DFT results

formula	system	functional	remark	result
Mo(NtBu)2(NMe2)2 adsorbed on Si0.5Ge0.5(100)-(2×1), with one H on each dimer atom	molecularly adsorbed at 0.41 per nm²	r²SCAN+rVV10	one random arrangement of the alloy	shortest nonbonded distance from adsorbate H to surface Ge 3.07 Å
hexafluoroacetylacetone (enol) adsorbed on Ge(100)-(2×1), with one H on each dimer atom	coverage 0.78 per nm², intact	r²SCAN+rVV10	-	shortest nonbonded distance from adsorbate H to surface Ge 3.12 Å; largest change in O-H bond length on adsorption -0.011 Å